DFT results

Within PBE0-D3(BJ)//ωB97X-D3(BJ), the gas-phase dissociative ionization e⁻ + HfCl3(NHtBu) → HfCl3 + NHtBu⁺ (rearranged) + 2 e⁻ (remark: not checked against measurements) is found to have a 0 K thermochemical limit for the reaction of 9.38 eV.